Computed values

Within LDA, ordered Hf₀.₅Ti₀.₅S₃ (Pm) is found to have a calculated band gap of 0.5 eV.